Calculated properties

RbK2PtO4 [I-4m2], (100) surface, 6.3 Å film | DFT-r2SCAN | work function 4.02 eV
Ti2Rh [I4/mmm], (001) surface, 14.5 Å film | DFT-HSE06 | work function 4.40 eV
La2Ag2O5 [C2/m, No. 12], (100) surface plane, 18.4 Å film | r²SCAN+D3(BJ) (remark: doubtful) | work function 4.83 eV
Mg2NiCu [Fm-3m, No. 225], (110) surface plane, 8.7 Å film | DFT-PBEsol | work function 3.84 eV
SrNi2Ge [R-3m, No. 166], (11-20) surface plane, 8.2 Å film | DFT-PBEsol | work function 3.56 eV
LaIr2Al2, (100) film, about 8 Å thick (on the ordered crystal's own axes) | DFT-HSE06 | work function 4.00 eV
HfZrSn [Pnma], (010) surface, 9.6 Å film | HISS+SOC | work function 4.22 eV
Y3NiZn2Al3 [P-62m], (10-10) surface, 6.0 Å film | DFT-r2SCAN | work function 2.93 eV
LaNi4In6 [I-42m, No. 121], (100) surface plane, 10.0 Å film | DFT-HSE06 | work function 4.15 eV
NiPS [P21/c, No. 14], (100) surface plane, 11.0 Å film | DFT-HSE06 | work function 5.16 eV
WPt4Cu3 [I4/mmm, No. 139], (100) surface plane, 9.7 Å film | BEEF-vdW | work function 5.28 eV
Ti2Pd2Sn [R-3m, No. 166], (0001) surface plane, 4.7 Å film | r²SCAN+SOC | work function 4.26 eV
AgCu7, (100) film, about 7 Å thick, with Ni for the outermost Ag | DFT-r2SCAN | work function 4.53 eV
AuAgSb [F-43m, No. 216], (110) surface plane, 4.5 Å film | MGGAC | work function 4.86 eV
BaY3Ru [Pmma, No. 51], (001) surface plane, 13.3 Å film | DFT-PBEsol | work function 2.78 eV
purple plague (AuAl2) [Fm-3m, No. 225], (311) surface plane, 9.1 Å film | DFT-PBEsol | work function 4.64 eV
UIr2Ge2 [P4/nmm, No. 129], (100) surface plane, 6.2 Å film | DFT-PBEsol (remark: not the ground state) | work function 4.09 eV
Ag4ZnIn2 [C2/m], (100) surface, 5.8 Å film | BEEF-vdW | work function 4.30 eV
PuIn [P4/mmm, No. 123], (110) surface plane, 6.6 Å film | DFT-HSE06 | work function 3.50 eV
Zr2Ti3RuN6 [C2/m], (010) surface, 13.8 Å film | DFT-PBEsol | work function 3.19 eV
MnGaSi [I4/mmm, No. 139], (001) surface plane, 9.2 Å film | DFT-r2SCAN | work function 3.60 eV
Sc3RuGa2Al3 [P-62m, No. 189], (10-10) surface plane, 11.4 Å film | DFT-HSE06 | work function 3.71 eV
SrMgLaIn [F-43m], (110) surface, 14.0 Å film | DFT-r2SCAN | work function 3.20 eV
LiInF3, (001) film, about 13 Å thick (on the ordered crystal's own axes), with Al for the outermost In | DFT-r2SCAN | work function 4.71 eV
KTl, (11-20) film, about 11 Å thick | DFT-r2SCAN | work function 2.49 eV
CoNi2 [C2/c, No. 15], (110) surface plane, 10.6 Å film | DFT-PBEsol | work function 4.67 eV
TbIr2Ge2, (100) film, about 8 Å thick, with Pt for the outermost Ir | DFT-PBEsol | work function 4.31 eV
BaLa2O2 [I4/mmm, No. 139], (101) surface plane, 12.2 Å film | DFT-PBEsol | work function 2.30 eV
AuPb3 [I-42m, No. 121], (100) surface plane, 9.0 Å film | DFT-PBEsol | work function 3.87 eV
CsRbTlBi, (010) film, about 9 Å thick (on the ordered crystal's own axes), with K for the outermost Rb | DFT-PBEsol | work function 2.18 eV
TiTa6Nb2 [P-3m1, No. 164], (0001) surface plane, 17.0 Å film | r²SCAN+SOC | work function 3.84 eV
Pd3ZnIn2 [P4/mmm, No. 123], (101) surface plane, 12.0 Å film | DFT (LDA) | work function 4.44 eV